Simulation summary

With HSE06 on r2SCAN geometries, we obtain for a Ga atom (bonded to 4 O at 1.83 to 1.88 Å) in InGaZnO$_4$ (amorphous, low density, 5.53 g/cm³) (sample 8, generated by quenching, no defect introduced) (remark: such values missed their lab check; a learned potential made the glass) a NQCC C_Q for Ga-71 of -11.0 MHz.